First-principles data

Sn3YLa4(101) slab [I4/mcm], d_slab = 5.6 Å by HSE06 → density of states within about 0.2 eV of the Fermi level 0.736 states/eV per atom
Mo5V4(110) slab [C2/m], d_slab = 14.9 Å by r2SCAN → density of states within about 0.2 eV of the Fermi level 0.785 states/eV per atom
purple gold (AuAl2), (311) surface plane, d_slab = 12.7 Å by r2SCAN → density of states within about 0.2 eV of the Fermi level 0.420 states/eV per atom
La3In2Ga [P-3m1], (10-10) surface, 14.1 Å film by r2SCAN+SOC → density of states within about 0.2 eV of the Fermi level 0.565 states/eV per atom
Sc2MgGe2 [P4/mbm] by N12 → density of states within about 0.2 eV of the Fermi level 0.372 states/eV per atom
VNb3Te8 [R-3m], free-standing 2D crystal, 1-layer slab by r2SCAN+D3(BJ) (remark: not the ground state) → density of states within about 0.2 eV of the Fermi level 0.292 states/eV per atom, spin polarisation near the Fermi level 8.10 %, largest spin moment on one atom 2.013 μB
Nb3As2P(010) slab [Imm2], d_slab = 15.2 Å by vdW-DF-cx → density of states within about 0.2 eV of the Fermi level 0.475 states/eV per atom
AlV3(110) slab [P4/mmm], d_slab = 10.8 Å by r2SCAN → density of states within about 0.2 eV of the Fermi level 0.870 states/eV per atom
Ta2BSe2 [R-3m], sheet, 3 layers by LDA (VWN) → density of states within about 0.2 eV of the Fermi level 0.359 states/eV per atom
Ni4Pt(110) slab [I4/m], d_slab = 8.0 Å by rMS-RPBEl → density of states within about 0.2 eV of the Fermi level 1.154 states/eV per atom, spin polarisation near the Fermi level -65.91 %, largest spin moment on one atom 0.998 μB
cobalt diselenide [P-3m1] by rVV10 → density of states within about 0.2 eV of the Fermi level 0.735 states/eV per atom, mean Fermi velocity 3.681 10⁵ m/s
Ga2Ir4SrGe4(001) slab [I-42m], d_slab = 8.9 Å by r2SCAN → density of states within about 0.2 eV of the Fermi level 0.450 states/eV per atom